Formula, System, Functional, Remark, Result
"near-interface O vacancy with added NH, for a-Al2O3 on a-InGaZnO4", 0.7 Å from interface 2 on the amorphous InGaZnO4 side, HSE06, one site in one model; the passivant doesn't stay bonded at the defect; includes a wider rearrangement of the stack; this method missed its lab check, defect level (+2/0) above EV of a-InGaZnO4 1.46 eV
Fe on Ga's site near the interface of amorphous SiO2 on amorphous InGaZnO4 (model 2), 4.1 Å into the amorphous InGaZnO4 from interface 1, r2SCAN, one site in one model; the glass itself may hold the carrier; the same calculation in HSE06 missed its lab check, defect level (+1/0) above EV of a-InGaZnO4 0.54 eV